DFT (PBE) run on Y3BiO4Se2 (#38), +1% (010) biaxial strain finished: effective mass of electrons = 0.96 mₑ
DFT (PBEsol) run on In3GaO6 (R3), -2.4% biaxial strain in the (11-20) plane finished: E_strain = 11.64 meV per atom, mean biaxial stress (tension positive) = -6.721 GPa
r2SCAN meta-GGA run on ordered Hf0.5Zr0.5B (#123), in the HfZrC2 lattice finished: D(E) averaged from about 0.2 eV below to about 0.2 eV above EF = 0.478 states/eV per atom, mean carrier speed at the Fermi energy = 7.413 10⁵ m/s
MACE-MPA-0 (machine-learned potential) run on Ti8Si5Ge3 (Pm) finished: bulk elastic modulus = 117 GPa
PET-MAD-S 1.6 (machine-learned potential) run on ordered ZrSi0.75Ge0.25 (#10) finished: lowest optical phonon frequency at Γ (imaginary shown as negative) = -134.2 1/cm
DFT-LDA run on ordered In0.5Sc0.5N (#156), ordered P3m1 structure with 38% unlike-atom pairs finished: heat of formation = -1.05 eV per atom
DFT (PBE) run on Cu2BiSbS4 (#11), uniaxially strained by +2.4% along [010], zero transverse strain finished: average nearest-neighbor distance ⟨dNN⟩ = 2.379 Å, distance from bismuth to the closest atom in its first coordination shell = 2.592 Å, distance from Bi to its farthest first-shell neighbor = 2.701 Å
LAK run on TaAg3 (Pm-3m), +3% uniaxial strain along [111], other dimensions held finished: D(E) averaged from about 0.2 eV below to about 0.2 eV above EF = 1.651 states/eV per atom
DFT (PBEsol) run on ZrCrN2 (#123) finished: magnetic moment per atom = 0.71 Bohr magnetons per atom
DFT (PBEsol) run on NbMo (#166) finished: atomic volume = 16.7 Å³/atom
PET-OMat-S (machine-learned potential) run on Pb3Hf3Al2C2 (#115) finished: lowest optical phonon frequency at Γ (imaginary shown as negative) = -76.19 1/cm
DFT (PBE) run on Dy3Mn6NiC2 (R-3m) finished: a-axis lattice constant = 5.217 Å, c-axis lattice parameter = 21.27 Å